Q: What does transition-state theory on HSE06-D3(BJ)//r2SCAN+rVV10 (no better than guessing on published processes) give for the initial uptake of Si2H6 with no inhibitor on 2×1 reconstruction of Si(100) saturated with one H per dimer atom, compared against amorphous SiO$_2$ carrying 4.1 OH per nm² (precursor gas at 10 Pa) (remark: r2SCAN+rVV10 missed its lab check on sticking probabilities; first steps on ideal surfaces, not a film's selectivity; one patch of a glass that a learned potential made; the slab has a lower form; this approach missed its lab check on selectivity)?
A: The log10 relative uptake rate (H-terminated Si vs. SiO$_2$, 400 °C) is -4.4, the log10 relative uptake rate (H-terminated Si vs. SiO$_2$, 500 °C) is -3.6 and the log10 relative uptake rate (H-terminated Si vs. SiO$_2$, 600 °C) is -3.1.